First-principles data

At the PBEsol on HSE06 geometries level, a pair made of an O interstitial defect and a substitutional Au impurity (O_{i}–Au_{Si}) in diamond cubic Si [Fd-3m] (charge 0, spin 1/2, about Cs symmetry, nucleus: Si with 4 Si at 2.33 to 2.36 Å, 4.72 Å from the atom with the most spin, mean of 2 alike) (remark: the isotropic part lacks core polarization) shows a ²⁹Si isotropic hyperfine coupling constant of -10.4 MHz and a ²⁹Si anisotropic hyperfine parameter b (with A∥ = a + 2b) of -2.40 MHz.

At the DD-PBE0 on HSE06 geometries level, a pair made of a H interstitial defect and O substituting for C (H_{i}–O_{C}) in 4H-CSi (4H polytype, charge 0, spin 1/2, on the quasi-cubic site of C, about C1 symmetry, nucleus: Si with 4 C at 1.88 to 1.89 Å, 2.96 Å from the atom with the most spin) (remark: this charge is never the stable one; rough, as it's sensitive to the k-mesh; the isotropic part lacks core polarization) shows a ²⁹Si isotropic hyperfine coupling constant of -17.8 MHz and a ²⁹Si anisotropic hyperfine parameter b (with A∥ = a + 2b) of -2.02 MHz.